Computed values

Q: What does PBEsol give for Sr$_{3}$Cu$_{2}$Sn$_{2}$ (Immm)?
A: The calculated E$_{gap}$ is 0.00 eV.

Task: estimate the r2SCAN result for ScSnCl$_{5}$ (Immm).
Answer: calculated E$_{gap}$ 2.52 eV

Q: What does HISS give for Hf2CAs (P63/mmc) (+2% biaxial strain in the (0001) plane, other dimensions held)?
A: The calculated E$_{gap}$ is 0.00 eV.

Q: What does r²SCAN+rVV10 give for triclinic C12H12Br2Cl2AuN2 (P-1) (+2.4% uniaxial strain along [100], other dimensions held)?
A: The calculated E$_{gap}$ is 0.00 eV.